Computed values

| Formula | Space group | System | Functional | Remark | Result |
|---|---|---|---|---|---|
| KH3Cu2S2O10 | C2/m, No. 12 | Au_{Cu}, 1 in every 4 substituted | HSE06 hybrid DFT | doubtful: a missing or small moment may come from starting with too little spin, or none | total magnetic moment per cell 2 Bohr magnetons |
| Zr2Sn2S7Se | Pm | sheet, 2 layers | HSE06+D3 | doubtful | VBM depth below vacuum 7.08 eV |
| Mg2Zn3S4Se (010) | Cm, No. 8 | 7.8 Å thick film | OFR2 | - | CBM depth below vacuum 3.28 eV |
| TaNb2MoW2 | C2/m | - | r2SCAN meta-GGA | - | mean density of states in a window of roughly ±0.4 eV centred on E_F 0.715 states/eV per atom; ΔE_mix vs. P2/m TaNb2Mo3 and P2/m TaNb2W3 -1.111 meV/atom |
| Sr2Cu3O5 | Cmmm, No. 65 | - | r2SCAN meta-GGA | - | mean density of states in a window of roughly ±0.4 eV centred on E_F 0.257 states/eV per atom |
| SrCaAuAg | - | (110) slab, thickness ≈ 8 Å, Hg substituted for the outermost Ag | MS-PBEl | - | workfunction 2.69 eV |
| Ti4Rh2Pt2CuAg3Al4 | I-42m | - | GGA-PBEsol | - | mean density of states in a window of roughly ±0.4 eV centred on E_F 0.593 states/eV per atom; ΔE_mix vs. P-4m2 Ti2RhPtCu2Al2 and P-4m2 Ti2RhPtAg2Al2 4.359 meV/atom |
| CsPbAs (010) | R3m, No. 160 | 10.9 Å thick film | DFT-LDA | - | VBM depth below vacuum 3.28 eV |